DFT results

rutile TiO2, vacancy on the titanium sublattice (V_Ti), charge 0, spin 1, about C1 symmetry, nucleus: Ti with 6 O at 1.75 to 2.41 Å, 3.12 Å from the atom with the most spin | r2SCAN on HSE06 geometries (remark: the state is in doubt) | nuclear quadrupole coupling constant CQ of ⁴⁷Ti: 45.9 MHz | ∫(ρ↑ − ρ↓) dV over the atom's Voronoi cell: 0.008 electrons
beta-Si3N4 (P63/m), interstitial Ti, charge +1, spin 3/2, about S6 symmetry, nucleus: Ti with 6 N at 2.43 Å, part of the defect and with the most spin | DD-PBE0 on HSE06 geometries (remark: not checked against measurements) | nuclear quadrupole coupling constant CQ of ⁴⁷Ti: 15.5 MHz
tetragonal TiSrO3, vacancy on the titanium sublattice (V_Ti), charge -3, spin 1/2, about C1 symmetry, nucleus: Ti with 6 O at 1.85 to 2.07 Å, 3.94 Å from the atom with the most spin | r2SCAN on HSE06 geometries (remark: this charge is never the stable one; some of the distortion may be the host's own) | nuclear quadrupole coupling constant CQ of ⁴⁷Ti: -8.13 MHz | ∫(ρ↑ − ρ↓) dV over the atom's Voronoi cell: -0.007 electrons